Simulation summary

Formula  Symmetry  Case  Method  Remark  Result
amorphous In-Ga-Zn oxide (In:Ga:Zn = 2:1:3)  -  O atom (bonded to 2 In, 1 Ga and 1 Zn; 3.39 Å from the defect) at an O vacancy (charge +2; the missing O was bonded to 3 In and 1 Zn; nearest metals In at 2.3 Å, In at 2.3 Å, In at 2.4 Å, Zn at 2.8 Å and Zn at 3.3 Å)  HSE06 on r²SCAN geometries  such values missed their lab check; a learned potential made the glass  ¹⁷O C_Q -1.35 MHz
amorphous In-Zn mixed oxide with a molar In-to-Zn ratio of 1:3  -  In atom (bonded to 6 O; 3.94 Å from the defect) at an O vacancy (charge +2; the missing O was bonded to 1 In and 4 Zn; nearest metals Zn at 2.0 Å, Zn at 2.1 Å, Zn at 2.3 Å, In at 2.4 Å and Zn at 3.0 Å)  r2SCAN meta-GGA  such values missed their lab check, which had only other elements; a learned potential made the glass; includes a lasting rearrangement of the glass  ¹¹⁵In quadrupolar coupling constant C_Q 99 MHz; EFG asymmetry parameter η 0.85
wurtzite AlN doped with Zr (6.25% of cation sites), charge-compensated by cation vacancies (2.08% of cation sites)  -  (0001) film, equibiaxial strain +3%, one SQS realization (Al44Zr3N48), lowest unconstrained path found for polarization switching in 48 f.u.  r2SCAN meta-GGA  not checked against measurements  ferroelectric switching barrier 58.7 meV per formula unit
tetragonal Al2Cu(100) surface  I4/mcm  C16 structure, 18.0 Å slab, relaxed in the 1×1 cell, a cut that shares one atomic plane's atoms between the two sides, with Al outermost on both sides, on one of the slab's two faces, for the outermost Al atom  r2SCAN meta-GGA  -  perpendicular relaxation δz with respect to the bulk site (positive outwards, minimum of 2 distinct values) -0.34 Å; outward relaxation from the bulk-terminated position, larger of 2 distinct values -0.32 Å; lateral shift from the ideal bulk position, minimum of 2 distinct values 0.10 Å; in-plane displacement from the bulk position, larger of its 2 distinct values 0.56 Å; QTAIM charge (lower of the 2 different values it takes) 0.20 e; q_Bader (higher of 2 distinct values) 0.41 e
Al-substituted ZnO in the rocksalt structure (cation-site occupancy: 4.17% Al, 2.08% compensating vacancies)  -  zero stress, one Zn45Al2O48 special quasirandom structure (SQS)  r²SCAN+rVV10  this method missed its lab check  relative energy (wurtzite phase = 0) 124.8 meV per formula unit
a single W adatom on Ru(0001) with Ga in a quarter of its top layer  -  -  DFT (PBEsol)  the same calculation in r2SCAN+rVV10 missed its lab check on metal adatoms; the added element's arrangement is assumed  ΔE_ads from the free atom (negative = exothermic) -7.465 eV
an O vacancy near the interface of HfO2 on Si(001)  -  2.7 Å into the amorphous HfO2 from interface 1, the upper (001) face of Si against HfO2, total charge 0, reaction: the O vacancy + H2 → 2 H on its cations  r²SCAN+rVV10  one path at one site in one model; the start was held apart, and is no minimum; the H2 is bound to the site; a doubtful saddle; no saddle lies above both ends; not checked against measurements  Ea,fwd 0.00 eV
amorphous In-Ga-Zn oxide (In:Ga:Zn = 2:3:1)  -  O atom (bonded to 2 In, 1 Ga and 1 Zn; to 2 In and 1 Zn without the defect; 2.67 Å from the defect) at an O vacancy holding one H (charge +1; as H on metal; the missing O was bonded to 1 In and 2 Ga; nearest metals Ga at 1.6 Å, In at 2.5 Å, Ga at 2.8 Å, Ga at 2.8 Å and In at 3.2 Å)  HSE06 on r²SCAN geometries  such values missed their lab check; a learned potential made the glass; includes a lasting rearrangement of the glass  ¹⁷O C_Q -2.37 MHz